First-principles data

[DFT (r2SCAN)] amorphous InZnO_x (In/Zn = 1/1), Zn atom (bonded to 4 O; 3.23 Å from the defect) at an O vacancy holding one H (charge -1; as H on metal; the missing O was bonded to 3 In; nearest metals In at 2.1 Å, In at 2.2 Å, In at 2.3 Å, Zn at 3.1 Å and Zn at 3.2 Å) (remark: such values missed their lab check; a learned potential made the glass; it may ionize in a larger cell; metals trap two of the electrons, and in HSE06 such forms are almost never as stable as charge +1): ⁶⁷Zn quadrupole coupling C_Q (eQV_zz/h) = 18.3 MHz, EFG asymmetry parameter η = 0.60
[LAK on r2SCAN geometries] amorphous InZnO_x (In/Zn = 1/2), Zn atom (neighbours O at 1.92, 1.94, 2.01 and 2.11 Å; nearest metal Zn at 2.67 Å; 2.46 Å from the defect) at an O vacancy (charge +2; the missing O was bonded to 5 Zn; nearest metals Zn at 2.0 Å, Zn at 2.1 Å, Zn at 2.1 Å, Zn at 2.5 Å and Zn at 2.5 Å) (remark: such values missed their lab check; a learned potential made the glass; includes a lasting rearrangement of the glass): ⁶⁷Zn quadrupole coupling C_Q (eQV_zz/h) = 22.4 MHz, EFG asymmetry parameter η = 0.80
[LAK on r2SCAN geometries] amorphous GaZnO_x (Ga/Zn = 1/5), Zn atom (bonded to 3 O; to 4 O without the defect; 3.98 Å from the defect) at interstitial H (charge +1; as a hydroxyl; nearest metals Zn at 2.4 Å, Zn at 2.5 Å, Zn at 2.6 Å, Zn at 2.6 Å and Ga at 2.8 Å) (remark: such values missed their lab check; a learned potential made the glass): ⁶⁷Zn quadrupole coupling C_Q (eQV_zz/h) = 49.3 MHz
[LAK on r2SCAN geometries] a-InGaZnO (In:Ga:Zn = 1:1:4), Zn atom (bonded to 4 O; 3.32 Å from the defect) at an O vacancy holding one H (charge -1; as H on metal; the missing O was bonded to 1 In and 2 Zn; nearest metals Zn at 1.6 Å, Zn at 1.8 Å, In at 1.8 Å, In at 2.8 Å and Zn at 2.8 Å) (remark: such values missed their lab check; a learned potential made the glass; metals trap two of the electrons, and in HSE06 such forms are almost never as stable as charge +1): ⁶⁷Zn quadrupole coupling C_Q (eQV_zz/h) = 12.7 MHz
[HSE06 on r2SCAN geometries] amorphous In-Ga-Zn oxide (In:Ga:Zn = 5:1:6), Zn atom (bonded to 4 O; 3.08 Å from the defect) at interstitial H (charge +1; as a hydroxyl; nearest metals In at 2.6 Å, Zn at 2.7 Å, In at 2.8 Å, In at 2.8 Å and Ga at 2.9 Å) (remark: such values missed their lab check; a learned potential made the glass): ⁶⁷Zn quadrupole coupling C_Q (eQV_zz/h) = 9.1 MHz
[LAK on r2SCAN geometries] a-InGaZnO (In:Ga:Zn = 2:1:2), Zn atom (bonded to 4 O; 2.80 Å from the defect) at an O vacancy holding one H (charge -1; as H on metal; the missing O was bonded to 1 Ga and 3 Zn; nearest metals Zn at 1.7 Å, Ga at 2.1 Å, Zn at 2.5 Å, Zn at 2.8 Å and In at 2.8 Å) (remark: such values missed their lab check; a learned potential made the glass; it may ionize in a larger cell; metals trap two of the electrons, and in HSE06 such forms are almost never as stable as charge +1): ⁶⁷Zn quadrupole coupling C_Q (eQV_zz/h) = -23.1 MHz
[HSE06 on r2SCAN geometries] a-InGaZnO (In:Ga:Zn = 5:1:3), Zn atom (neighbours O at 1.97, 2.04, 2.07 and 2.16 Å; H at 1.73 Å; nearest metal In at 2.99 Å; 1.52 Å from the defect) at an O vacancy holding one H (charge -1; as H on metal; the missing O was bonded to 1 In, 1 Ga and 1 Zn; nearest metals Zn at 1.5 Å, In at 2.1 Å, Ga at 2.5 Å, Zn at 3.3 Å and Zn at 3.4 Å) (remark: such values missed their lab check; a learned potential made the glass; it may ionize in a larger cell; metals trap two of the electrons, and in HSE06 such forms are almost never as stable as charge +1): ⁶⁷Zn quadrupole coupling C_Q (eQV_zz/h) = 16.4 MHz, EFG asymmetry parameter η = 0.35
[LAK on r2SCAN geometries] amorphous InZnO_x (In/Zn = 2/1), Zn atom (bonded to 5 O at 2.02 to 2.12 Å), pristine, quenched model 7 (remark: such values missed their lab check; a learned potential made the glass): ⁶⁷Zn quadrupole coupling C_Q (eQV_zz/h) = 19.0 MHz
[LAK on r2SCAN geometries] amorphous InZnO_x (In/Zn = 1/5), Zn atom (bonded to 5 O at 2.00 to 2.24 Å), pristine, quenched model 4 (remark: such values missed their lab check; a learned potential made the glass): ⁶⁷Zn quadrupole coupling C_Q (eQV_zz/h) = 10.1 MHz
[HSE06 on r2SCAN geometries] glassy InGaZnO4, Zn atom (bonded to 5 O; 3.96 Å from the defect) at an O vacancy holding one H (charge -1; as H on metal; the missing O was bonded to 1 In and 2 Ga; nearest metals Ga at 1.7 Å, Ga at 1.8 Å, In at 2.4 Å, Zn at 2.8 Å and Zn at 3.2 Å) (remark: such values missed their lab check; a learned potential made the glass; metals trap two of the electrons, and in HSE06 such forms are almost never as stable as charge +1): ⁶⁷Zn quadrupole coupling C_Q (eQV_zz/h) = -20.3 MHz
[LAK on r2SCAN geometries] a-InGaZnO (In:Ga:Zn = 2:1:3), Zn atom (bonded to 4 O; 2.70 Å from the defect) at an O vacancy holding two H (charge 0; as two H on metals; the missing O was bonded to 2 In and 2 Zn; nearest metals In at 2.2 Å, In at 2.2 Å, Zn at 2.4 Å, Zn at 3.1 Å and Zn at 3.1 Å) (remark: such values missed their lab check; a learned potential made the glass): ⁶⁷Zn quadrupole coupling C_Q (eQV_zz/h) = 15.7 MHz
[LAK on r2SCAN geometries] a-InGaZnO (In:Ga:Zn = 1:3:6), Zn atom (bonded to 4 O; 2.76 Å from the defect) at an O vacancy (charge +2; the missing O was bonded to 1 Ga and 3 Zn; nearest metals Zn at 2.0 Å, Zn at 2.5 Å, Zn at 2.8 Å, Zn at 2.8 Å and Ga at 3.0 Å) (remark: such values missed their lab check; a learned potential made the glass; includes a lasting rearrangement of the glass): ⁶⁷Zn quadrupole coupling C_Q (eQV_zz/h) = 25.1 MHz
[DFT (r2SCAN)] a-InGaZnO (In:Ga:Zn = 3:1:2), Zn atom (bonded to 4 O; 3.17 Å from the defect) at an O vacancy (charge +2; the missing O was bonded to 2 In, 1 Ga and 1 Zn; nearest metals In at 1.9 Å, Ga at 2.0 Å, In at 2.6 Å, In at 2.9 Å and Zn at 3.2 Å) (remark: such values missed their lab check; a learned potential made the glass; includes a lasting rearrangement of the glass; the sign means little, as η is near 1): ⁶⁷Zn quadrupole coupling C_Q (eQV_zz/h) = -20.9 MHz, EFG asymmetry parameter η = 0.96
[LAK on r2SCAN geometries] a-InGaZnO (In:Ga:Zn = 2:1:1), Zn atom (bonded to 3 O; to 4 O without the defect; 3.50 Å from the defect) at an O vacancy with one H 2.1 Å away (charge -1; as H on metal; the missing O was bonded to 2 In and 1 Ga; the metals nearest to the vacant site are Ga at 1.5 Å, In at 1.7 Å, In at 2.3 Å, Ga at 3.8 Å and In at 3.9 Å) (remark: such values missed their lab check; a learned potential made the glass; metals trap two of the electrons, and in HSE06 such forms are almost never as stable as charge +1): ⁶⁷Zn quadrupole coupling C_Q (eQV_zz/h) = 49.1 MHz
[LAK on r2SCAN geometries] a-InGaZnO (In:Ga:Zn = 1:3:2), Zn atom (bonded to 4 O; to 5 O without the defect; 3.16 Å from the defect) at an O vacancy with one H 2.5 Å away (charge -1; as H on metal; the missing O was bonded to 2 In, 1 Ga and 1 Zn; the metals nearest to the vacant site are In at 1.8 Å, In at 1.9 Å, Ga at 2.3 Å, Zn at 2.5 Å and Zn at 3.7 Å) (remark: such values missed their lab check; a learned potential made the glass; metals trap two of the electrons, and in HSE06 such forms are almost never as stable as charge +1; the sign means little, as η is near 1): ⁶⁷Zn quadrupole coupling C_Q (eQV_zz/h) = -21.8 MHz
[LAK on r2SCAN geometries] amorphous Ga-Zn oxide (Ga:Zn = 5:1), Zn atom (bonded to 4 O at 1.92 to 1.99 Å), defect-free, quenched sample 6 (remark: such values missed their lab check; a learned potential made the glass): ⁶⁷Zn quadrupole coupling C_Q (eQV_zz/h) = -15.2 MHz
[LAK on r2SCAN geometries] a-InGaZnO (In:Ga:Zn = 10:1:1), Zn atom (bonded to 4 O; 2.91 Å from the defect) at interstitial H (charge -1; as a hydroxyl; nearest metals In at 2.7 Å, In at 2.8 Å, Zn at 2.9 Å, In at 3.2 Å and In at 3.3 Å) (remark: such values missed their lab check; a learned potential made the glass; it may ionize in a larger cell; metals trap two of the electrons, and in HSE06 such forms are almost never as stable as charge +1): ⁶⁷Zn quadrupole coupling C_Q (eQV_zz/h) = 17.8 MHz
[HSE06 on r2SCAN geometries] amorphous GaZnO_x (Ga/Zn = 2/1), Zn atom (bonded to 4 O; 3.93 Å from the defect) at an O vacancy holding two H (charge +2; as one H on metal and a hydroxyl; the missing O was bonded to 2 Ga and 2 Zn; nearest metals Ga at 1.7 Å, Ga at 2.3 Å, Zn at 2.4 Å, Zn at 2.5 Å and Ga at 3.5 Å) (remark: such values missed their lab check; a learned potential made the glass): ⁶⁷Zn quadrupole coupling C_Q (eQV_zz/h) = 20.8 MHz
[DFT (r2SCAN)] amorphous GaZnO_x (Ga/Zn = 1/1), Zn atom (bonded to 4 O; 3.92 Å from the defect) at interstitial H (charge -1; as H on metal; nearest metals Zn at 1.6 Å, Zn at 1.8 Å, Ga at 2.9 Å, Zn at 3.2 Å and Zn at 3.3 Å) (remark: such values missed their lab check; a learned potential made the glass; usually not the lowest form at this charge): ⁶⁷Zn quadrupole coupling C_Q (eQV_zz/h) = 16.3 MHz, EFG asymmetry parameter η = 0.28
[DFT (r2SCAN)] a-InGaZnO (In:Ga:Zn = 4:1:1), Zn atom (bonded to 4 O; 3.93 Å from the defect) at an O vacancy holding two H (charge 0; as two H on metals; the missing O was bonded to 3 In; nearest metals In at 2.1 Å, In at 2.2 Å, In at 2.2 Å, In at 3.0 Å and In at 3.4 Å) (remark: such values missed their lab check; a learned potential made the glass): ⁶⁷Zn quadrupole coupling C_Q (eQV_zz/h) = -18.0 MHz, EFG asymmetry parameter η = 0.55
[LAK on r2SCAN geometries] a-InGaZnO (In:Ga:Zn = 3:2:1), Zn atom (bonded to 5 O at 1.97 to 2.16 Å), pristine, quenched model 6 (remark: such values missed their lab check; a learned potential made the glass; the sign means little, as η is near 1): ⁶⁷Zn quadrupole coupling C_Q (eQV_zz/h) = -18.1 MHz
[HSE06 on r2SCAN geometries] amorphous In-Zn oxide (In:Zn = 1:3), Zn atom (bonded to 4 O; to 3 O without the defect; 3.92 Å from the defect) at interstitial H (charge +1; as a hydroxyl; nearest metals Zn at 2.4 Å, Zn at 2.5 Å, In at 2.6 Å, In at 2.9 Å and Zn at 2.9 Å) (remark: such values missed their lab check; a learned potential made the glass; includes a lasting rearrangement of the glass): ⁶⁷Zn quadrupole coupling C_Q (eQV_zz/h) = 30.7 MHz
[DFT (r2SCAN)] a-InGaZnO (In:Ga:Zn = 1:4:1), Zn atom (bonded to 5 O; 2.54 Å from the defect) at interstitial H (charge +1; as a hydroxyl; nearest metals Zn at 2.5 Å, Ga at 2.6 Å, In at 2.6 Å, Ga at 2.8 Å and Ga at 2.8 Å) (remark: such values missed their lab check; a learned potential made the glass; includes a lasting rearrangement of the glass): ⁶⁷Zn quadrupole coupling C_Q (eQV_zz/h) = 15.2 MHz, EFG asymmetry parameter η = 0.12
[r2SCAN with semicore states] a-InGaZnO (In:Ga:Zn = 2:3:1), Zn atom (bonded to 5 O at 1.92 to 2.23 Å), pristine, quenched model 5 (remark: such values missed their lab check; a learned potential made the glass): ⁶⁷Zn quadrupole coupling C_Q (eQV_zz/h) = 23.7 MHz